r²SCAN run on Ga-1212 (Sr2YCu2GaO7) finished: single-crystal elastic constant C44 = 70.0 GPa, single-crystal elastic constant C55 = 50.3 GPa, single-crystal elastic constant C66 = 53.4 GPa
r²SCAN run on tetragonal Pt5 Si2 Y2 [P4/mmm, No. 123] finished: single-crystal elastic constant C11 = 223 GPa, single-crystal elastic constant C12 = 116 GPa, single-crystal elastic constant C13 = 147 GPa, single-crystal elastic constant C33 = 259 GPa, single-crystal elastic constant C44 = 86.2 GPa, single-crystal elastic constant C66 = 36.8 GPa